Simulation summary

A surface Hf atom (bonded to 5 O and N, and to Cl of the adsorbate; 1.2 Å below the adsorbate-free surface's top heavy atom) beside reacted Cl2 (split into Cl (on Hf) and Cl (on N)) on aminated monoclinic HfO2(001), with 3.8 bridging NH2 and 3.8 bridging OH per nm² (coverage 0.95 per nm²) was studied in PBEsol ΔSCF on r2SCAN+rVV10 geometries (remark: its lab check passed, but had no case like this; the surface is metastable, as it has a lower form; other products may be lower; less sure for a transition metal in a compound), where its ΔEB(Hf 4f7/2) relative to the substrate line equals 0.13 eV.